- PuMgKBr₆ in P3̄1c: r²SCAN+rVV10 magnetization 0.19 T
- PtIrLa₃ in C2/m: r²SCAN bulk modulus 56 GPa
- Ta2Ru3Ge2 in R3m: r²SCAN dNN(Ru–Ge) 2.55 angstrom, dNN(Ta–Ru) 2.56 angstrom
- C₈H₁₂N₂O₂ in P2₁/c: HSE06 calculated direct gap Eg^dir 3.50 eV, calculated Eg^SOC 3.40 eV